Vacancy-mediated molybdenum diffusion in tantalum disilicide (No. 180) (on Ta's site, paired with a vacancy of Ta, rich limits set by the pure elements or spontaneous vacancies, ignoring other compounds) was studied in RPBE on r²SCAN geometries (remark: the same calculation in r2SCAN missed its lab check; an upper bound; a lower path may be missing; diffusion in real samples may be far faster), where its activation energy of diffusion with equilibrium vacancies, Ta-rich equals 8.29 eV and its activation energy of diffusion with equilibrium vacancies, Si-rich equals 6.95 eV. Within harmonic transition-state theory on rev-vdW-DF2, the reaction CCHC(C)O* → CCHCO* + C* on Ru(10-15) (remark: this method missed its lab check on barriers) is found to have a 200 °C forward rate constant, log10(k/s⁻¹) of -0.3, a 300 °C forward rate constant, log10(k/s⁻¹) of 2.0, a 400 °C forward rate constant, log10(k/s⁻¹) of 3.7 and a common logarithm of the rate constant of the back reaction in s⁻¹ per site, at 300 °C and unit coverages of 3.0. Within rev-vdW-DF2, CHC(CH)N adsorbed on the (111) facet of CoSi<sub>2</sub> with Si as the terminating layer is found to have a minimum adsorbate–surface C–Si distance of 1.85 Å, a minimum adsorbate–surface C–Co distance of 2.15 Å, a minimum adsorbate–surface N–Si distance of 1.77 Å, a minimum adsorbate–surface N–Co distance of 1.99 Å, an intramolecular C–H bond length of the adsorbed species of 1.09 Å and a largest C-C bond length inside the adsorbate of 1.50 Å. CH<sub>3</sub>O(ads) on Rh(111) was studied in rev-vdW-DF2, where its minimum adsorbate–surface O–Rh distance equals 2.13 Å, its intramolecular C–H bond length of the adsorbed species equals 1.10 Å and its intramolecular C–O bond length of the adsorbed species equals 1.44 Å.